With DFT-PBEsol, we obtain for the band of the Ti-O stretch of OH bonded to Ti (the lower in wavenumber of 2 such; 3 modes per cell) on hydroxylated anatase TiO₂(001) with 4.7 terminal OH groups per nm² (1.3 nm² cell) (remark: such values missed their lab check in r2SCAN+rVV10; the real surface's full reconstruction is left out) a harmonic vibrational frequency (intensity-weighted average) of 632 cm⁻¹.

Calculations on the band of the O-H stretch of OH bonded to Al and Si (mixed with the O-H stretch of weakly hydrogen-bonded OH bonded to Si; one mode per cell) at the reacting site after the step O-SiMe3* + Al2Me6 → O-Al2Me5* + SiMe4 (earlier: SiMe3(NMe2) binds at O-H and loses NMe2 as HNMe2) on α-cristobalite SiO₂(101) surface with 4.9 single silanol groups per nm² (1.6 nm² cell) with rev-vdW-DF2 (remark: such values missed their lab check in r2SCAN+rVV10; the product may have lower forms) yield an ω_harm of 3593 cm⁻¹.

With DFT-PBEsol, we obtain for the band of the C-H stretch of CH2 bonded to two Mo and N (the higher in wavenumber of 2 such; one mode per cell) at the reacting site after the step NMe2* → MeN=CH2* + H* (earlier: NMe2 is adsorbed alone) on clean Mo(110) (1.1 nm² cell) (remark: such values missed their lab check in r2SCAN+rVV10; the product may have lower forms) an ω_harm of 2916 cm⁻¹.

With DFT-PBEsol, we obtain for the band of the O-H stretch of hydrogen-bonded OH bonded to two Al (the higher in wavenumber of 2 such; 3 modes per cell) at the reacting site after the step O-H* + Si(nPr)Cl3 → O-Si(nPr)Cl2* + HCl on hydroxylated α-Al₂O₃(0001) slab bearing 15.3 bridging OH per square nanometer of surface (1.4 nm² cell) (remark: such values missed their lab check in r2SCAN+rVV10; the product may have lower forms) a harmonic vibrational frequency (intensity-weighted average) of 3562 cm⁻¹.

With rev-vdW-DF2, we obtain for the band of the C-C stretch of CH bonded to two C and W (mixed with the bend of CH bonded to two C and two W; bend of CH bonded to two C and W; the highest in wavenumber of 3 such; one mode per cell) at the reacting site after the step aniline → NHPh* + H* (aniline dissociates at a bond to H) on clean W(110) (1.1 nm² cell) (remark: such values missed their lab check in r2SCAN+rVV10; the product may have lower forms) an ω_harm of 1376 cm⁻¹.

With r2SCAN+rVV10, we obtain for the band of the Si-H stretch of SiH bonded to two Ge and Si (one mode per cell) at the reacting site after the step SiH2* → SiH* + H* (bridging neighbouring atoms of two dimers in one row (Ge and Ge)) on otherwise clean Si(001)-2×1 (2.4 nm² cell) (remark: the product may have lower forms) an ω_harm of 2083 cm⁻¹, a Morse estimate of the anharmonic vibrational wave number of 1997 cm⁻¹ and a harmonic wavenumber ν̃ of the deuterated analogue (D instead of H) of 1499 cm⁻¹.

Calculations on the B–Sb complex (B_Ge–Sb_Si) in zincblende Si₀.₅Ge₀.₅ [F4̄3m] (an ordered alloy, charge 0, C3v symmetry, local vibrational mode: the 2nd highest of 3) with DFT-r2SCAN yield a harmonic vibrational wavenumber of 525 cm⁻¹, a harmonic vibrational frequency (64-site supercell, single k-point) of 499 cm⁻¹ and a harmonic LVM frequency for ¹⁰B instead of ¹¹B at the defect B site of 545 cm⁻¹.

With RPBE at r2SCAN's lattice, we obtain for the Hf–Si complex (Hf_Y–Si_Y) in cubic yttrium(III) oxide (charge -2, C1 symmetry, local vibrational mode: the only one found about its light atoms, mainly a stretch of O-Si) (remark: its lab check passed, but had no case like this) a harmonic vibrational wavenumber of 654 cm⁻¹.

Calculations on the C–Ca complex (C_O–Ca_Zr) in m-zirconium oxide (charge -1, at a 3-fold site of O, C1 symmetry, local vibrational mode: the only one, mainly a stretch of O-C) with RPBE at r2SCAN's lattice (remark: its lab check passed, but had no case like this) yield a harmonic vibrational wavenumber of 918 cm⁻¹.

With DFT-PBEsol, we obtain for the band of the bend of OH bonded to two Zn (mixed with the twist of SiH2 bonded to two O; torsion of OH bonded to Si; the higher in wavenumber of 2 such; one mode per cell) at the reacting site after the step O-SiH2(NEt2)* + H2O → O-SiH2(OH)* + HNEt2 (earlier: SiH2(NEt2)2 binds at O-H and loses NEt2 as HNEt2) on amorphous InGaZnO₄ with 6.9 OH/nm² (1.2 nm² cell) (remark: such values missed their lab check in r2SCAN+rVV10; one small patch, and a learned potential made the glass; the product may have lower forms) an ω_harm of 812 cm⁻¹.

Calculations on S on C's site next to interstitial C in C [Fd-3m] (charge +2, C1 symmetry, local vibrational mode: the highest of 3 found about its light atoms, mainly a stretch of C-C) with HSE06 at r2SCAN's lattice yield a harmonic vibrational wavenumber of 1873 cm⁻¹.

With HSE06-D3(BJ), we obtain for the band of the Si-O stretch of O bonded to Hf and Si (mixed with the Hf-O stretch of O bonded to Hf and Si; one mode per cell) at the reacting site after the step O-H* + HfCl4 → O-HfCl3* + HCl on OH/NH-terminated β-Si₃N₄(0001) (6.0 OH nm⁻², 6.0 NH nm⁻²) (1.5 nm² cell) (remark: such values missed their lab check in r2SCAN+rVV10; the product may have lower forms) an ω_harm of 1029 cm⁻¹.

Calculations on the Si–O complex (Si_In–Oᵢ) in bixbyite indium sesquioxide [Ia3̄] (charge -1, C1 symmetry, local vibrational mode: the highest of 6 found about its light atoms, mainly a stretch of Si-O) with HSE06 at r2SCAN's lattice (remark: its lab check passed, but had no case like this; further local modes may be missing) yield a harmonic vibrational wavenumber of 977 cm⁻¹.

With DFT-PBEsol, we obtain for the band of the antisymmetric C-H stretch of CH3 bonded to Si (the lower in wavenumber of 2 such; 4 modes per cell) at the reacting site after the step SiMe3(NMe2) → SiMe3* + NMe2* on bare Al(111) (1.1 nm² cell) (remark: such values missed their lab check in r2SCAN+rVV10; the product may have lower forms) a harmonic vibrational frequency (intensity-weighted average) of 3011 cm⁻¹.

With HSE06 at r2SCAN's lattice, we obtain for Mg on Si's site next to Si on C's site in 4H-SiC [P63mc] (4H polytype, charge -1, C3v symmetry, local vibrational mode: the highest of 4, mostly of atoms other than the defect's Mg, 2-fold degenerate) (remark: may lie within the host's longitudinal optical band) a harmonic vibrational wavenumber of 975 cm⁻¹.

Calculations on the band of the bend of OH bonded to two Hf (the highest in wavenumber of 4 such; 3 modes per cell) at the reacting site before the step O-H* + (O)2HfCl2* → (O)3HfCl* + HCl (earlier: HfCl4 binds at O-H and loses Cl as HCl, then the grafted group loses Cl as HCl to another O-H; one surface proton had also moved) on hydroxylated monoclinic HfO2(001), with 7.6 bridging OH per nm² (1.1 nm² cell) with DFT-PBEsol (remark: such values missed their lab check in r2SCAN+rVV10) yield a harmonic vibrational frequency (intensity-weighted average) of 1164 cm⁻¹.

Calculations on the In–H complex (In_Zn–Hᵢ) in zincblende zinc monoselenide (charge 0, C3v symmetry, local vibrational mode: the 2nd highest of 2, a bend or wag of H across its bond to In, 2-fold degenerate) with PBEsol at r2SCAN's lattice yield a harmonic vibrational frequency (64-site supercell, single k-point) of 662 cm⁻¹.

Calculations on the band of the rock of SiH2 bonded to C and Si (mixed with the motion of the slab's own bonds; one mode per cell) at the reacting site after the step SiH3CH3(g) → SiH2CH3* + H* (at the two atoms of one dimer (bare Si and bare Si)) on clean Si₀.₂₅Ge₀.₇₅(001) (2 × 1) (2.5 nm² cell) with r2SCAN+rVV10 (remark: the product may have lower forms) yield an ω_harm of 451 cm⁻¹.

With r2SCAN+rVV10, we obtain for the band of the skeletal bend at CH bonded to two C and Ru (mixed with the antisymmetric Ru-C stretch of CH bonded to two C and Ru; the 3rd highest in wavenumber of 4 such; 2 modes per cell) at the reacting site after the step RuCp2 → C10H9Ru* + H* (RuCp2 dissociates at a C-H bond of a ring) on clean Ru(0001) (1.0 nm² cell) (remark: such values missed their lab check in r2SCAN+rVV10; the product may have lower forms) a harmonic vibrational frequency (intensity-weighted average) of 608 cm⁻¹ and a harmonic wavenumber ν̃ of the deuterated analogue (D instead of H) of 546 cm⁻¹.

Calculations on the C–Sn complex (C_As–Sn_In) in CuAu-type In₀.₅Ga₀.₅As (In and Ga in alternate (001) planes (the real alloy is mostly random), charge 0, Cs symmetry, local vibrational mode: the 3rd highest of 3, mainly a stretch of In-C) with RPBE at r2SCAN's lattice yield a harmonic vibrational frequency (64-site supercell, single k-point) of 486 cm⁻¹.

Calculations on the Re–H complex (Re_W–Hᵢ) in 2H-tungsten(IV) selenide [P6₃/mmc] (2H polytype, at the measured lattice, charge +1, C2v symmetry, local vibrational mode: the 2nd highest of 3) with DFT-r2SCAN yield a harmonic vibrational wavenumber of 1136 cm⁻¹, a harmonic vibrational frequency (72-site supercell, single k-point) of 1127 cm⁻¹ and a harmonic frequency with the defect's H replaced by D of 807 cm⁻¹.

With DFT-r2SCAN, we obtain for Li on Al's site next to interstitial H in wurtzite AlN [P63mc] (charge -1, C3v symmetry, local vibrational mode: the highest of 2, mainly a stretch of N-H) a harmonic vibrational wavenumber of 3578 cm⁻¹, a harmonic frequency with the defect's H replaced by D of 2602 cm⁻¹ and a harmonic vibrational frequency with one ¹⁴N atom 1.01 Å from the defect's H replaced by ¹⁵N of 3571 cm⁻¹.

With rev-vdW-DF2, we obtain for the band of the symmetric Ge-B stretch of BH2 bonded to two Ge (one mode per cell) at the reacting site after the step B2H6(g) → BH3* + BH3(g) (at the two atoms of one dimer (bare Ge and bare Ge)) on otherwise H-terminated Ge(001)-2×1 (2.6 nm² cell) (remark: the product may have lower forms) an ω_harm of 412 cm⁻¹.

With HSE06 at r2SCAN's lattice, we obtain for Be on Ga's site next to F on N's site in wurtzite GaN [P63mc] (charge +1, Cs symmetry, local vibrational mode: the 3rd highest of 5, in a phonon gap) (remark: its lab check passed, but had no case like this) a harmonic vibrational wavenumber of 467 cm⁻¹.

With PBEsol at r2SCAN's lattice, we obtain for the vacancy–H complex (Va_Ga–Hᵢ) in zincblende gallium monoarsenide [F4̄3m] (charge -2, C3v symmetry, local vibrational mode: the 2nd highest of 2, a bend or wag of H across its bond to As, 2-fold degenerate) a harmonic vibrational frequency (64-site supercell, single k-point) of 510 cm⁻¹.

Calculations on the band of the symmetric Mo-C stretch of C bonded to Mo and O (mixed with the skeletal bend at C bonded to Mo and O; one mode per cell) at the reacting site after the step Mo(CO)6 → Mo(CO)5* + CO* on clean Cu(111) (0.9 nm² cell) with DFT-PBEsol (remark: such values missed their lab check in r2SCAN+rVV10; the product may have lower forms) yield an ω_harm of 449 cm⁻¹.